Computed values

amorphous Mo45Si30C25, melt-quenched by PBEsol (remark: some light atoms bonded to each other; a learned potential made the glass) => typical distance from C to the nearest atom of the same element 2.76 angstrom, typical interatomic distance from carbon to the closest silicon 2.45 angstrom, typical interatomic distance from carbon to the closest molybdenum 2.09 angstrom, typical distance from Si to the nearest atom of the same element 2.51 angstrom, typical interatomic distance from silicon to the closest molybdenum 2.48 angstrom, typical distance from Mo to the nearest atom of the same element 2.78 angstrom
amorphous Ti48C12N40, melt-quenched by PBEsol (remark: some light atoms bonded to each other; a learned potential made the glass) => typical distance from C to the nearest atom of the same element 1.91 angstrom, typical interatomic distance from carbon to the closest nitrogen 2.74 angstrom, typical interatomic distance from carbon to the closest titanium 2.05 angstrom, typical distance from N to the nearest atom of the same element 2.72 angstrom, typical interatomic distance from nitrogen to the closest titanium 1.97 angstrom, typical distance from Ti to the nearest atom of the same element 2.77 angstrom
amorphous Ta45Si30C25, melt-quenched by PBEsol (remark: some light atoms bonded to each other; a learned potential made the glass) => typical distance from C to the nearest atom of the same element 2.80 angstrom, typical interatomic distance from carbon to the closest silicon 2.47 angstrom, typical interatomic distance from carbon to the closest tantalum 2.12 angstrom, typical distance from Si to the nearest atom of the same element 2.49 angstrom, typical interatomic distance from silicon to the closest tantalum 2.58 angstrom, typical distance from Ta to the nearest atom of the same element 2.90 angstrom